Ba4BiCl5 (Immm, orthorhombic) by r2SCAN+D3(BJ)-ATM → static relative permittivity 9
CaLa2In (P4/mmm, tetragonal) by LDA (remark: doubtful: it includes the strain energy of another functional's geometry) → heat of formation -0.2 eV atom⁻¹
ordered Al1.5Ga0.5S1.5Se1.5 (R3, rhombohedral) by HSE12s → calculated band gap 2.1 eV
Sc2SSe2 (Immm, orthorhombic), external pressure of 3 GPa by r2SCAN → longest Sc–neighbour distance in the first coordination sphere 2.675 Å, dilatation ΔV/V -4.927 %
GaAl2Sb3 (C222_1, orthorhombic) by PBEsol (remark: without LO-TO splitting) → highest optical phonon frequency at Γ 329 1/cm
MgY2Co2 (Immm, orthorhombic), external pressure of 1.5 GPa by rVV10+U → near-Fermi-level density of states (DOS, window half-width ≈ 0.2 eV) 0.608 states/eV per atom
VNi2Pd (P4/mmm) by r2SCAN+rVV10 → near-Fermi-level density of states (DOS, window half-width ≈ 0.4 eV) 0.888 states/eV per atom, degree of spin polarisation around E_F 80.40 %, maximum atom-resolved spin moment 1.380 μ_B, E_mix (ref. VPd3 and VNi3, both Pm-3m) 46.07 meV atom⁻¹
ordered Hf0.75Zr0.25N (Cmmm, orthorhombic) by MACE-MPA-0 (machine-learned potential) → K_0 272 GPa
Cu2HgSiSe2S2 (Fmm2, orthorhombic) by HSE06 → electron effective mass m* 0.17 mₑ
Sr2BaCaMg2P2As2 (Cm) by PBEsol → K_0 44 GPa
LiSnAs (R-3m, rhombohedral) by SOGGA → single-crystal elastic constant C44 37.93 GPa, ν (Hill average) 0.243, longitudinal sound speed in the polycrystalline material 4.051 km/s, transverse sound velocity v_t of the polycrystalline aggregate 2.360 km/s, Debye temperature derived from elastic moduli 280.9 K
Mg3BN3 (P4/mmm, tetragonal), uniaxial [001] strain of +2%, laterally clamped by r2SCAN → mean NN distance 1.767 Å, shortest B nearest-neighbour distance 1.345 Å, longest B–neighbour distance in the first coordination sphere 1.345 Å